Calculated properties

With HSE, we obtain for Ni replacing B in cubic BN (charge +1, spin 1, about Cs symmetry, nucleus: B with 4 N at 1.53 to 1.57 Å, 2.61 Å from the atom with the most spin, mean of 2 alike) (remark: in a test radical the isotropic part was over 25% off the all-electron value) a smallest-magnitude principal value of the ¹¹B hyperfine tensor of 0.66 MHz, a principal ¹¹B hyperfine coupling constant with the second-largest absolute value of -3.10 MHz, a ¹¹B hyperfine tensor eigenvalue of largest magnitude of -4.04 MHz and a core-polarization contribution to the ¹¹B isotropic hyperfine coupling constant of 0.29 MHz.